Simulation summary

PBEsol on r2SCAN+rVV10 geometries run on short-circuited W(110)/Hf₀.₅Zr₀.₅O₂(001)/W(110) capacitor with a polar Pca2_1 film, 8 cation layers thick, ordered cation sublattice, bcc W matched to the film's in-plane cell, single-domain model with abrupt interfaces, polarization taken relative to cubic fluorite, Nb-substituted first electrode plane at the top interface, polarization pointing toward that interface (remark: not checked against measurements) finished: through-thickness electric field in the film (positive along P, negative against it) = -1.1 MV/cm